{"formula": "ordered Cs0.5Rb0.5CdP", "sg": "C2/m", "xc": "r2SCAN meta-GGA", "mean electron effective mass [m_e]": 0.08}
{"formula": "NbRu3", "sg": "I4/mmm", "case": "(100) surface, 3.8 Å film", "xc": "r2SCAN+SOC", "calculated band gap [eV]": 0.00, "expt.": "bulk NbRu3 (phase not stated): band gap = 0 eV (a metal, no gap)"}